{"formula": "wurtzite ZnO", "sg": "P6_3mc, #186", "case": "P(O) center", "xc": "DD-RSH-CAM", "remark": "this charge state isn't settled", "dNN(P–O) at q = +5 [Å]": 1.57, "displacement of P from the lattice site in charge state +5 [Å]": 1.66, "dNN(P–O) at q = +4 [Å]": 1.56, "displacement of P from the lattice site in charge state +4 [Å]": 2.06, "dNN(P–Zn) at q = 0 [Å]": 2.26, "displacement of P from the lattice site in charge state 0 [Å]": 0.09}